First-principles data

DFT (r2SCAN) run on B2 MnNi finished: a-axis length = 2.922 angstrom, density = 7.559 g/cc, ⟨dNN⟩ = 2.531 angstrom, min. Ni–1NN distance = 2.531 angstrom, maximum first-shell bond length around nickel = 2.531 angstrom [experiment: a = 2.97 Å (β, cubic, powder, precipitate isolated from aged Fe-Ni-Mn martensite, X-ray diffraction)]
DFT (r2SCAN) run on Ca2S3Sr (space group P-3m1, no. 164) finished: a-axis length = 4.114 angstrom, c = 10.09 angstrom, density = 2.965 g/cc, ⟨dNN⟩ = 2.892 angstrom
DFT (r2SCAN) run on Mg4SeTe3 (space group R3m, no. 160) finished: a-axis length = 4.478 angstrom, c = 43.97 angstrom, density = 3.647 g/cc, ⟨dNN⟩ = 2.710 angstrom, min. Te–1NN distance = 2.770 angstrom, maximum first-shell bond length around tellurium = 2.796 angstrom
DFT (r2SCAN) run on CdSeTeZn (space group Pmm2, no. 25), (001)-plane biaxial strain: +1% finished: a-axis length = 4.332 angstrom, b lattice parameter = 4.388 angstrom, c = 6.069 angstrom, density = 5.532 g/cc, ⟨dNN⟩ = 2.590 angstrom, min. Cd–1NN distance = 2.671 angstrom